DFT results

compound; space group; method; net magnetization [μB/atom]
GdBiSe3; R3c; r2SCAN+rVV10; 0.00